When Br on the S site in BSF (space group P2₁/m) (1 in 16) is calculated with r2SCAN+D3(BJ)-ATM (remark: doubtful), the energy of substitution is 2.18 eV.
We ran HSE06 on Sb on the vanadium site in tetragonal LaVO₄ (space group I4₁/amd) (1 in 6) (remark: doubtful: it includes the strain energy of another functional's geometry) and found that its energy of substitution is 5.27 eV.